Calculated properties

With r2SCAN, we obtain for half-Heusler ScNiSb (F-43m, cubic) a largest ω_LO among the polar modes of 265 cm-1.

With PBEsol+U, we obtain for MgNb3O8 (Cm, monoclinic) a largest ω_LO among the polar modes of 971 cm-1.

With r2SCAN, we obtain for 4H-SiC (P63mc) a largest ω_LO among the polar modes of 978 cm-1. When SiC (3C, F-43m) is measured, the zone-centre LO phonon is 972 cm⁻¹ (bulk value).

With r2SCAN+U and HSE06, we obtain for Ca2CoWO6 (P21/c) a largest ω_LO among the polar modes of 764 cm-1.

With r2SCAN, we obtain for LaSi3N5 (P212121) a largest ω_LO among the polar modes of 1218 cm-1.

Calculations on AlTa(PO4)2(SO4) (Cc, monoclinic) with r2SCAN yield a largest ω_LO among the polar modes of 1362 cm-1.

With r2SCAN+U and HSE06, we obtain for Ca2NiMnO6 (P312, trigonal) a largest ω_LO among the polar modes of 702 cm-1.

Calculations on SrZrSe3 (Pnma, orthorhombic) with r2SCAN and r2SCAN+rVV10 yield a largest ω_LO among the polar modes of 276 cm-1.

With r2SCAN and r2SCAN+rVV10, we obtain for Ba2CaGa2P4 (C2/m) a largest ω_LO among the polar modes of 379 cm-1.

Calculations on DyWO4Br (P-1, triclinic) with r2SCAN yield a largest ω_LO among the polar modes of 1000 cm-1.

Calculations on cotunnite-type EuCl2 with r2SCAN+rVV10 and HSE06 yield a largest ω_LO among the polar modes of 246 cm-1.

Calculations on Sn2TeS3 (C2/m) with r2SCAN and r2SCAN+rVV10 yield a largest ω_LO among the polar modes of 324 cm-1.

Calculations on SnICl (Pnma, orthorhombic) with r2SCAN and r2SCAN+rVV10 yield a largest ω_LO among the polar modes of 248 cm-1.

Calculations on CaCuSeF (P4/nmm, tetragonal) with r2SCAN yield a largest ω_LO among the polar modes of 431 cm-1.

Calculations on monticellite (CaMgSiO4) (Pnma, orthorhombic) with r2SCAN yield a largest ω_LO among the polar modes of 1048 cm-1.

Calculations on La2O2(O2) (C2/m, monoclinic) with r2SCAN yield a largest ω_LO among the polar modes of 537 cm-1.

Calculations on La2Be2O5 (C2/c) with r2SCAN yield a largest ω_LO among the polar modes of 909 cm-1.

Calculations on melilite-type Eu2MgSi2O7 with PBEsol+U yield a largest ω_LO among the polar modes of 1044 cm-1.

With r2SCAN, we obtain for PdSnS (P2_13, cubic) a largest ω_LO among the polar modes of 296 cm-1.

With r2SCAN and r2SCAN+rVV10, we obtain for ZnSb2F8 (C2/m) a largest ω_LO among the polar modes of 596 cm-1.

Calculations on K2NaInAs2 (Ibam) with r2SCAN and r2SCAN+rVV10 yield a largest ω_LO among the polar modes of 223 cm-1.

With r2SCAN, we obtain for Ag3PSe4 (Pmn2_1, orthorhombic) a largest ω_LO among the polar modes of 421 cm-1.

With r2SCAN, we obtain for Y2Au5F21 (P2/c, monoclinic) (remark: has imaginary modes) a largest ω_LO among the polar modes of 659 cm-1.

With r2SCAN and r2SCAN+rVV10, we obtain for Cs2NaTbCl6 (Fm-3m, cubic) a largest ω_LO among the polar modes of 297 cm-1.

Calculations on WCl6 (P-3m1, trigonal) with r2SCAN and r2SCAN+rVV10 yield a largest ω_LO among the polar modes of 407 cm-1.

With r2SCAN+U and HSE06, we obtain for CoBPO4(OH)2 (P3_121, trigonal) a largest ω_LO among the polar modes of 3719 cm-1.

Calculations on BaHgGeSe4 (Ama2) with r2SCAN and r2SCAN+rVV10 yield a largest ω_LO among the polar modes of 306 cm-1.

Calculations on Rb2O2 (Immm, orthorhombic) with r2SCAN yield a largest ω_LO among the polar modes of 302 cm-1.

With r2SCAN and r2SCAN+rVV10, we obtain for brucite Mg(OH)2 (P-3m1) a largest ω_LO among the polar modes of 3844 cm-1.

Calculations on Ba2AuN (R-3m, rhombohedral) with r2SCAN and r2SCAN+rVV10 yield a largest ω_LO among the polar modes of 395 cm-1.

With r2SCAN, we obtain for NASICON-type SrZr4(PO4)6 a largest ω_LO among the polar modes of 1232 cm-1.

With r2SCAN and HSE06, we obtain for SrCaCuO3 (C2/m, monoclinic) a largest ω_LO among the polar modes of 675 cm-1.